CoSi4 (space group I4/mmm), Zn substituting for Co, 1 in 5 | HSE06 | DOS within ~0.4 eV of E_F: 0.281 states/eV per atom
BiSeO (space group I4/mmm, tetragonal), P dopant on an O site, 1 in 10 | HLE16 | calculated width of the largest electronic gap close to E_F: 1.054 eV | calculated energy separation between the highest filled and lowest empty states: 0.000 eV
Au2Zn2In (space group I4/mmm), Sn substituting for In, 1 in 5 | HSE06 | DOS within ~0.4 eV of E_F: 0.267 states/eV per atom
florenskyite (FeTiP), (001) face, 13.4 Å film | r²SCAN (remark: doubtful) | total magnetic moment per atom: 0.16 μB/atom
TaPt3TeSe7 (space group Pm, monoclinic) | rVV10 | heat of formation: -0.39 eV atom⁻¹
SbSe2 (space group R-3m, rhombohedral) | rVV10 | V/N: 27.4 A^3/atom
Cu4ScLa (space group P6/mmm, hexagonal) | PET-OMat-S (machine-learned potential) | G_H: 17.05 GPa | polycrystalline Young's modulus (Hill): 47.63 GPa | elastic modulus C11: 125.5 GPa | elastic modulus C12: 82.97 GPa | elastic modulus C13: 53.29 GPa | elastic modulus C33: 88.73 GPa
ZnRuBa2N (space group P4/mmm, tetragonal) | HSE06 | DOS within ~0.4 eV of E_F: 0.459 states/eV per atom
ordered LaZn2Sn0.5Ge1.5 (space group P-4m2, tetragonal) | rev-vdW-DF2 | DOS within ~0.4 eV of E_F: 0.426 states/eV per atom
TiVC2, (11-20) film, about 7 Å thick (on the ordered crystal's own axes), with Ta for the outermost V | PBEsol | calculated bandgap: 0.00 eV
AlIn5P5Sb (space group P3m1, trigonal), Si dopant on a P site (site 2 of 5), 1 in 15 | r²SCAN+D3(BJ) (remark: doubtful: the moment doesn't fit the electron count, so bands are partly filled on this k-mesh) | net spin magnetisation per cell: 0.555 Bohr magnetons | largest atomic spin magnetic moment: 0.051 Bohr magnetons
Ti5Pd2NiSi8 (space group Pm) | MS2 | DOS within ~0.4 eV of E_F: 0.435 states/eV per atom
ordered In0.2Al0.8P0.2Sb0.8 (space group I-4, tetragonal) | HSE06 | calculated width of the largest electronic gap close to E_F: 1.808 eV | calculated energy separation between the highest filled and lowest empty states: 1.808 eV
InGa5AlSb7 (space group Cm), Se substituting for Sb (site 4 of 7), 1 in 21 | r²SCAN | lattice parameter a: 7.602 Å | b-axis lattice constant: 4.396 Å | length of lattice vector c: 25.11 Å | ⟨d_NN⟩ (dopant site, 4-fold coordination): 2.680 Å | change in average atomic volume: 0.169 %
CuAgCo2 (space group P3m1, trigonal), Mg dopant on a Cu site (next to 3 Ag and 9 Cu), 11.1% Mg | PBEsol | DOS within ~0.4 eV of E_F: 0.777 states/eV per atom | near-E_F spin polarization: -54.77 % | net spin magnetisation per cell: 29.2 Bohr magnetons | largest atomic spin magnetic moment: 1.715 Bohr magnetons
Ga3S4 (space group I41/amd, tetragonal), neutral H in an interstitial position, 28-atom cell | PBEsol | DOS within ~0.4 eV of E_F: 0.223 states/eV per atom